At the PBEsol + SOC level, orthorhombic LaTe3 in #63 shows a temperature coefficient of resistivity at room temperature of 0.34 % per K, an electrical resistivity at 77 K of 6.1 uOhm cm, a ρ_wire (8 nm, 300 K, best of three axes) of 36 uOhm cm, a current-weighted electron mean free path at room temperature of 7.5 nm, a Drude relaxation time at room temperature of 5.8 fs and an electronic part of the thermal conductivity at room temperature derived from the electrical resistivity via the W–F law of 26 W/(m K).

At the DFT-r2SCAN level, monoclinic Ca3Zr2SnN6 in #12 (T/K = 300) shows a heat-carrier mean free path (median) of 49 nm, a median group velocity vg of the heat carriers of 4.1 km s⁻¹ and a κ-weighted median phonon relaxation time of 11 ps.